Sc₃N (scandium nitride) [P3̄m1] | DFT-r2SCAN | density 3.40 g/cm³ | cohesive energy 5.28 eV/atom | states at Fermi level 0.442 per eV per atom
NiFeHTeO6 [P21] | r2SCAN+U | density 5.67 g/cm³ | energy above competing phases 0 meV/atom
KCN [P4₁] | DFT-r2SCAN | density 2.02 g/cm³ | energy above competing phases 596 meV/atom | cohesive energy 4.32 eV/atom | states at Fermi level 0.15 per eV per atom [lab value: KCN (cubic, Fm-3m): density = 1.52 g/cm³ (298 K)]
CaSn₂P₂ (calcium tin phosphide) [P3̄m1] | DFT-r2SCAN | density 4.28 g/cm³ | cohesive energy 3.65 eV/atom | states at Fermi level 0.028 per eV per atom
Rb₇Li₅Cd₃Mn₂Fe₂Se₁₄ [F222] | r2SCAN+rVV10 | density 4.44 g/cm³ | energy above competing phases 23 meV/atom | cohesive energy 3.35 eV/atom
BaCuGaP2 [Cccm] | DFT-r2SCAN | density 5.35 g/cm³ | energy above competing phases 23 meV/atom | cohesive energy 3.84 eV/atom | states at Fermi level 0.03 per eV per atom
YAu₄P₂F [P2₁/m] | r2SCAN+rVV10 | density 11.11 g/cm³ | energy above competing phases 265 meV/atom | cohesive energy 4.29 eV/atom | states at Fermi level 0.31 per eV per atom
ThIr₃B₂ (thorium iridium boride) [P6/mmm] | DFT-r2SCAN | density 16.49 g/cm³ | energy above competing phases 15 meV/atom | cohesive energy 7.36 eV/atom | states at Fermi level 0.30 per eV per atom
Zn₃CoTaN₄ (zinc cobalt tantalum nitride) [P2₁/c] | DFT-r2SCAN | density 7.23 g/cm³ | energy above competing phases 83 meV/atom | cohesive energy 4.42 eV/atom | states at Fermi level 0.10 per eV per atom
MnTcO₄ (manganese technetium oxide) [Cmmm] | DFT-r2SCAN | density 5.94 g/cm³ | energy above competing phases 4 meV/atom | states at Fermi level 0.20 per eV per atom
Th₄Zr₃MoSb₄ (thorium zirconium molybdenum antimonide) [C2/m] | DFT-r2SCAN | density 9.36 g/cm³ | energy above competing phases 99 meV/atom | cohesive energy 5.41 eV/atom | states at Fermi level 0.67 per eV per atom
intermetallic RaAg₂Au₄ [C2/m] | DFT-r2SCAN | density 12.38 g/cm³ | energy above competing phases 73 meV/atom | cohesive energy 3.28 eV/atom | states at Fermi level 0.31 per eV per atom
BaNiTe₃ (barium nickel telluride) [P1̄] | DFT-r2SCAN | density 5.81 g/cm³ | energy above competing phases 164 meV/atom | cohesive energy 3.52 eV/atom | states at Fermi level 0.30 per eV per atom
intermetallic SrGa₂Sn₃ [Pmn2₁] | DFT-r2SCAN | density 5.82 g/cm³ | energy above competing phases -14 meV/atom | cohesive energy 3.24 eV/atom | states at Fermi level 0.01 per eV per atom
Al₂GeSb₂ [Pmm2] | r2SCAN+rVV10 | density 4.41 g/cm³ | energy above competing phases 29 meV/atom | cohesive energy 3.59 eV/atom | states at Fermi level 0.04 per eV per atom
Sc₄BN₅ [Pca2₁] | DFT-r2SCAN | density 4.19 g/cm³ | energy above competing phases 87 meV/atom | cohesive energy 6.56 eV/atom
WSeF2 [P3] | r2SCAN+U+rVV10 | density 7.10 g/cm³ | energy above competing phases 42 meV/atom
CuAs₂O₆ [C2/m] | r2SCAN+U | density 5.75 g/cm³ | energy above competing phases -16 meV/atom
ScNi₄P₂ (scandium nickel phosphide) [Cmmm] | DFT-r2SCAN | density 6.65 g/cm³ | energy above competing phases 132 meV/atom | cohesive energy 4.92 eV/atom | states at Fermi level 0.61 per eV per atom
Mg₄BAsSe₄ [Cmc2₁] | r2SCAN+rVV10 | density 4.35 g/cm³ | energy above competing phases 70 meV/atom | cohesive energy 3.88 eV/atom
Cu3Co6Se8 [R-3m] | DFT-r2SCAN | density 5.98 g/cm³ | cohesive energy 3.76 eV/atom | states at Fermi level 0.267 per eV per atom
HgNbSe₃ (mercury niobium selenide) [P1] | r2SCAN+rVV10 | density 7.07 g/cm³ | energy above competing phases 36 meV/atom | cohesive energy 3.79 eV/atom | states at Fermi level 0.29 per eV per atom
Ge₂Te [P3̄m1] | r2SCAN+rVV10 | density 5.74 g/cm³ | energy above competing phases 89 meV/atom | cohesive energy 3.50 eV/atom | states at Fermi level 0.10 per eV per atom
AlTiS3 [Fddd] | r2SCAN+rVV10 | density 3.14 g/cm³ | energy above competing phases 110 meV/atom | cohesive energy 4.93 eV/atom | states at Fermi level 0.09 per eV per atom
CuSeS3 [P1] | r2SCAN+rVV10 | density 3.67 g/cm³ | energy above competing phases 44 meV/atom | cohesive energy 3.30 eV/atom | states at Fermi level 0.26 per eV per atom
CaPd₂O₂(SeO₄) [P1̄] | DFT-r2SCAN | density 5.12 g/cm³ | energy above competing phases 79 meV/atom | cohesive energy 4.23 eV/atom | states at Fermi level 0.15 per eV per atom
Mo₃TcO₁₂ (molybdenum technetium oxide) [P1] | r2SCAN+U | density 4.48 g/cm³ | energy above competing phases 22 meV/atom | states at Fermi level 0.11 per eV per atom
BaIrTe₃ (barium iridium telluride) [Pnma] | DFT-r2SCAN | density 7.72 g/cm³ | energy above competing phases 144 meV/atom | cohesive energy 4.11 eV/atom | states at Fermi level 0.59 per eV per atom
B2O3 [Cc] | DFT-r2SCAN | density 3.22 g/cm³ | energy above competing phases 88 meV/atom | cohesive energy 6.64 eV/atom [lab value: B2O3 (amorphous): density = 1.81 g/cm³ (298 K); B2O3 (phase not stated): cohesive energy = 3145.7 kJ/mol (298 K, enthalpy of atomisation at 298.15 K)]
La₄Si₁₁As₁₆ [Pmn2₁], no spin | r2SCAN+rVV10 | density 4.76 g/cm³ | cohesive energy 4.34 eV/atom | states at Fermi level 0.032 per eV per atom
AlF₃ (aluminum fluoride) [Pm3̄m] | r2SCAN+rVV10 | density 3.02 g/cm³ | cohesive energy 5.49 eV/atom [lab value: AlF3 (R-3c): density = 3.07 g/cm³ (288 to 298 K), cohesive energy = 2067.5 kJ/mol (298 K, standard enthalpy of atomisation)]
intermetallic LaAu₃Zn₅ [P4/nmm] | DFT-r2SCAN | density 10.77 g/cm³ | energy above competing phases 62 meV/atom | cohesive energy 2.80 eV/atom | states at Fermi level 0.43 per eV per atom